Simulation summary

Sm6NpO12 [R-3] | a search for hops corrected in HSE06 (with a learned potential, which alone relaxed some or all structures) | copper interstitial migration energy along the most favorable pathway (HSE06): 1.435 eV
NbVC2 [R-3m] | r²SCAN | modulus of elasticity in shear: 214 GPa | Young's modulus: 515 GPa
Fe$_{6}$MnGe [Fm-3m, cubic] | r²SCAN | E$_{form}$: 0.03 eV atom⁻¹
W$_{7}$Ti [Im-3m, cubic], N$_{i}$ | r²SCAN | E$_{b}$ of one added N atom: 0.31 eV | relaxation volume of one N interstitial: 7.2 Å^3 | change in total magnetic moment of the cell on adding one N atom: 0.00 Bohr magnetons
Cu$_{3}$Nb [Pmmn, orthorhombic] | r²SCAN | E$_{form}$: 0.08 eV atom⁻¹
GaHfCu$_{2}$ [Fm-3m, cubic] | r2SCAN+rVV10 | magnetic moment: 0.00 μB per atom
CuAl2-type dichromium boride | r²SCAN | modulus of elasticity in shear: 205 GPa | Young's modulus: 506 GPa
Ti$_{2}$SiC MAX phase(10-10) slab | BEEF-vdW, on RPBE's structures | BEEF-vdW hydrogen adsorption energy E$_{ads}$: 0.00 eV
Sc$_{4}$O(102) slab [P2/m, monoclinic] | RPBE | E$_{ad}$ of H using RPBE: -1.08 eV
SrZn2As2 [P-3m1] | the study of doping limits (r2SCAN+rVV10, against HSE06's band edges) | n-type pinning energy below the CBM: 0.04 eV | p-type Fermi level limit above E$_{v}$: -0.96 eV
Ti$_{4}$N [C2/m, monoclinic] | r²SCAN | E$_{form}$: -0.86 eV atom⁻¹
Hf3Os3GeSb2 [P-62m] | r²SCAN | E$_{form}$: -0.38 eV atom⁻¹
PdTh(001) slab [Pnma, orthorhombic] | r²SCAN | vacuum work function: 3.10 eV
Ni$_{2}$CeSi$_{3}$ [I4/mmm, tetragonal] | r²SCAN | magnetic moment: 0.00 μB per atom
ReB2-type manganese diboride(11-22) slab | r²SCAN | vacuum work function: 3.63 eV [measured: MnB2 (P6/mmm): work function = 4.14 eV (thermionic emission)]
beta-silver metavanadate(100) slab [Cm, monoclinic] | r²SCAN | surface energy: 0.38 J/m^2
PbSc$_{3}$S [Cmcm, orthorhombic] | r²SCAN | mean atomic volume: 21.7 Å^3/atom
BiSnRh$_{2}$(10-10) slab [P-6m2, hexagonal] | the study of adsorption in BEEF-vdW (on RPBE's structures) | BEEF-vdW ensemble uncertainty in the H adsorption energy: 0.09 eV | BEEF-vdW ensemble spread in ΔE$_{ads}$(OOH): 0.22 eV | σ$_{BEEF}$-vdW(ΔE$_{ads}$(H) − ΔE$_{ads}$(OOH)): 0.20 eV
12R-Mn$_{3}$CeBa$_{4}$O$_{12}$ | r²SCAN | modulus of elasticity in shear: 47 GPa | Young's modulus: 126 GPa
Ba4GeSiSe8 [Pmc21] | HSE | calculated energy gap: 2.44 eV
ScSbS$_{3}$ [Pnma, orthorhombic] | derived from HSE06, and from the study of doping limits (r2SCAN+rVV10, against HSE06's band edges) | width of the Fermi-level window between the doping limits: 1.25 eV
Au$_{2}$Pd$_{3}$Mg$_{3}$(201) slab [Pbam, orthorhombic] | r²SCAN | vacuum work function: 4.33 eV
HgAg$_{2}$GeTe$_{2}$Se$_{2}$ [C2, monoclinic] | r2SCAN with spin-orbit coupling | r2SCAN spin splitting at the valence band maximum: 135 meV | r²SCAN linear spin-splitting constant α$_{VBM}$: 3.06 eV Å | Rashba character of the spin texture around the valence band maximum in r²SCAN: 66 % | uniaxial share of the spin texture around the valence band maximum, calculated with r2SCAN: 91 % | r2SCAN overall share of valence-band-edge spins along a single axis: 82 %
spinel Cr$_{2}$CuTe$_{4}$ | r²SCAN | calculated energy gap: 0.00 eV
Al$_{2}$Y$_{7}$Te$_{2}$ [Imm2, orthorhombic] | r²SCAN | calculated energy gap: 0.00 eV
SnPdNb$_{2}$ [Immm, orthorhombic] | r2SCAN+rVV10 | E$_{form}$: -0.34 eV atom⁻¹
ZrTlRbSe$_{3}$ [P2$_{1}$/m, monoclinic] | HSE | calculated energy gap: 1.47 eV
InAu$_{2}$Y$_{2}$ [P4/mbm, tetragonal] | r²SCAN | mean atomic volume: 23.4 Å^3/atom
Ga$_{2}$MgTh$_{2}$ [P4/mbm, tetragonal] | r²SCAN | mean atomic volume: 25.1 Å^3/atom
W$_{2}$CuLi$_{2}$O$_{8}$ [P-1, triclinic] | r2SCAN+U | magnetic moment: 0.00 μB per atom
Heusler Co2FeSn [Fm-3m], (110) surface | r²SCAN (remark: on (110), N next to Co and Fe, H to Co) | energy barrier for NH$_{3}$ dissociation from the molecularly adsorbed state (r²SCAN): 0.98 eV | ΔE‡_diss from NH$_{3}$(g) (r²SCAN): 0.24 eV | DFT-r2SCAN transition-state energy for bond cleavage in NH$_{3}$: 0.244 eV
CuMg2GaS4 [I-42m] | r2SCAN+rVV10 | E$_{form}$: -1.16 eV atom⁻¹